Compound; Case; Theory; Remark; Result
gaseous CoCl2(AsH3); name: (arsine)dichlorocobalt; ωB97M-V//ωB97X-D3(BJ); -; "weight of Co-centered 3d orbitals in the vertical-ionization hole orbital 81 %; weight of Cl-centered 3p orbitals in the vertical-ionization hole orbital 15 %; root-mean-square (RMS) radius of the orbital from which the electron is removed in vertical ionization 1.2 Å"
hydrogen-free a-SiOC containing 9 at.% carbon (Si42C10O64 cell); reaction Si-C + HF → Si-F + H-C of one molecule with one Si-C bond, lowest among the bonds of this kind examined; r2SCAN on r2SCAN+rVV10 geometries; "the same calculation in r2SCAN+rVV10 missed its lab check on reaction energies; the glass is a bond-switching model"; reaction energy relative to the gas-phase molecule and the pristine glass (negative = exothermic) -2.48 eV